DFT results

Compound	Case	Theory	Remark	Core-level Ru 3d5/2 binding-energy shift (relative to the substrate's own line) [eV]
clean (110) surface of RuAl	surface Ru atom (bonded to 6 Al and 4 Ru, and to C and Pt of the adsorbate; 0.2 Å above the adsorbate-free surface's top heavy atom) beside reacted Pt(MeCp)Me3 (split into C8H12Pt (on Al and Ru), CH3 (on Al and Ru) and H (on Ru)), areal coverage of 1.00 per square nanometer	PBEsol ΔSCF on r2SCAN+rVV10 geometries	its lab check passed, but had no case like this; other products may be lower	0.31